DFT results

DFT (PBEsol) gives cleavage through a sheet of interstitial C in the (0001) plane of Co [P63/mmc] (4.78 C per nm² or 1 per 4 primitive cells of the plane, neutral cell, cut between atomic planes 1.98 Å apart, with C on the relaxed surface after cleaving) a Bader charge of C of -0.56 e, a shortest C-Co distance of 1.759 Å, a height of C above the outermost host atom of 0.96 Å and a magnetic moment of C of 0.12 μB. CCSD(T)//ωB97X-D3(BJ) predicts that gaseous SiCpH3 (name: (cyclopentadienyl)silane) (remark: not checked against measurements) has a vertical ionization energy of 8.68 eV and an adiabatic ionization energy of 8.33 eV. DFT (r2SCAN) gives O interstitial at the asymmetric Σ33 (2̄ 1̄3 5)/(3̄ 3̄ 2) grain boundary in bcc Mo (misorientation angle 33.6°) (site no. 1 of 90 in order of increasing energy from a machine-learning potential, 0.72 solutes per nm²) (remark: not checked against measurements) a segregation energy from its most stable site in bulk Mo (negative if bound) of -2.56 eV. HSE06 on r2SCAN geometries gives a Ga atom (neighbours O at 1.90, 1.92, 1.97 and 2.01 Å; nearest metal Ga at 2.90 Å; 1.92 Å from the defect) with the most spin in its sphere at an O vacancy (charge +1; the missing O was bonded to 3 Ga; nearest metals Ga at 1.7 Å, Ga at 1.9 Å, Ga at 2.2 Å, Ga at 3.4 Å and Ga at 3.5 Å) in amorphous In-Ga oxide (In:Ga = 1:5) (remark: a learned potential made the glass; this form is never the stable one in HSE06) a net s spin on the atom (in its PAW sphere) of 0.068 electrons, a net p spin on the atom (in its PAW sphere) of 0.080 electrons and a net d spin on the atom (in its PAW sphere) of 0.014 electrons. harmonic transition-state theory on r2SCAN+rVV10//rev-vdW-DF2 predicts that the reaction Ru(dmbd)(CO)3* + O* → Ru(dmbd)(CO)2* + CO2* on Ru(10-11) (dmbd: 2,3-dimethylbutadiene) (remark: the same calculation in rev-vdW-DF2 missed its lab check on barriers; only an estimate, as no saddle converged) has a log10 of the forward rate constant in s⁻¹ (200 °C, per site at unit coverages) of -5.9, a log10 of the forward rate constant in s⁻¹ (300 °C, per site at unit coverages) of -2.5, a log10 of the forward rate constant in s⁻¹ (400 °C, per site at unit coverages) of -0.1 and a log10 of the backward rate constant in s⁻¹ (300 °C, per site at unit coverages) of 3.8. HSE06 on r2SCAN geometries gives an O atom (bonded to 2 In and 2 Ga at 1.90 to 2.41 Å) in amorphous multicomponent oxide with In, Ga and Zn cations in a mole ratio of 3:2:1 (defect-free quenched configuration #1) (remark: such values missed their lab check; a learned potential made the glass) a quadrupole coupling C_Q of ¹⁷O of 3.69 MHz. RPBE//rev-vdW-DF2 gives the reaction MoO2Br2* + Si* → MoO2Br* + SiBr* on Si-terminated hexagonal MoSi2(10-11) an activation barrier from the separately adsorbed reactants of 0.90 eV. r2SCAN+rVV10//rev-vdW-DF2 gives SiH₃SiH₂SiH₂* → SiH₂SiH₂* + SiH₃* on Co/Si-terminated CoSi(100) (remark: not checked against measurements; an adsorbate has partly split; the slab's lower magnetic state isn't used) a reaction energy (each species adsorbed separately) of 0.00 eV. PBEsol (partly with r2SCAN force constants) + T-matrix and Boltzmann transport gives C on Si's site in β-Si3N4 [P63/m] (neutral, 1e20 defects/cm³) (remark: the same calculation in r2SCAN missed its lab check; this method makes the pure crystal's conductivity far too high) a lattice thermal conductivity at 300 K (perpendicular to c) of 92.2 W/(m K) and a lattice thermal conductivity at 300 K (along c) of 195 W/(m K). harmonic transition-state theory on RPBE//rev-vdW-DF2 predicts that the reaction cyclo[CCCH2CHCHCCHCH]* → cyclo[CCCHCHCCHCHCH]* + H* on Rh(111) has a log10 of the forward rate constant in s⁻¹ (200 °C) of 6.2, a log10 of the forward rate constant in s⁻¹ (300 °C) of 7.5, a log10 of the forward rate constant in s⁻¹ (400 °C) of 8.3 and a log10 of the backward rate constant in s⁻¹ (300 °C, per site at unit coverages) of 3.9. transition-state theory on rev-vdW-DF2//r2SCAN+rVV10 gives bis(cyclopentadienyl)cobalt adsorbed on methylated amorphous SiO₂ with 2.8 Si-CH₃/nm² and 1.4 OH/nm² (model of SiOCH) (surface cell area 1.45 nm², p = 10 Pa) (remark: not checked against measurements; one patch of a glass that a learned potential made; the slab may have a lower form) a log10 of the equilibrium fractional coverage by the intact molecule, ignoring reactions (250 °C) of -8.2. optB88-vdW//rev-vdW-DF2 predicts that cyclo[CH(SiCl3)CHCHCHCH] adsorbed on Ni/Si-terminated NiSi(010) (axes b < a < c) (remark: the same calculation in rev-vdW-DF2 missed its lab check) has an adsorption energy (negative if bound) of -2.28 eV and a formation energy (against HCl(g), SiH4(g), CH4(g) and H2(g)) of 1.04 eV. r2SCAN+rVV10 gives Be-Zr co-doped wurtzite AlN with 12.5% Be and 12.5% Zr on the cation sites (σ = 0, single SQS configuration, Al₃₆Be₆Zr₆N₄₈) a density of 3.654 g/cm³, an effective polar phonon frequency (perpendicular to c) of 602 cm-1 and an effective polar phonon frequency (along c) of 375 cm-1. HSE06-D3(BJ)//r2SCAN+rVV10 predicts that the etch step Cl(g) → Cl (on the site's own Si), with none of the surface's bonds parted (the first reaction of Cl• near the Si-Si back bond of (*Si)3SiCl) on Si(111) whose top-layer Si atoms each carry one H (surface area of 1.15 nm² per cell) (remark: this method missed its lab check on barriers; a barrierless path may exist; another bond may react more easily; its electronic state is in doubt; semilocal DFT tends to lower or remove radicals' barriers; the etchant has already bound at the start; the saddle covers only part of the step; the saddle may be that of another motion) has a reverse barrier of 0.19 eV. PBEsol + Boltzmann transport with a constant mean free path gives tetragonal In₂Au₄K [#140] (at the r2SCAN equilibrium geometry) (remark: not checked against measurements) a transverse orbital magnetoresistance Δρ/ρ (averaged over three axes, with field times mean free path at 100 T nm) of 7.8 %, a transverse orbital magnetoresistance Δρ/ρ (averaged over three axes, with field times mean free path at 1000 T nm) of 110 %, a longitudinal orbital magnetoresistance Δρ/ρ (averaged over three axes, with field times mean free path at 100 T nm) of 4.5 % and a longitudinal orbital magnetoresistance Δρ/ρ (averaged over three axes, with field times mean free path at 1000 T nm) of 48 %. r2SCAN-D4//ωB97X-D3(BJ) predicts that the gas-phase dissociative ionization e⁻ + Rh(iPr-amd)(CO)2 → Rh(CO)2⁺ + iPr-amd + 2 e⁻ (iPr-amd: N,N'-diisopropylacetamidinato) (remark: not checked against measurements; a ground state's spin is unsure) has a thermochemical threshold energy at 0 K of 11.97 eV.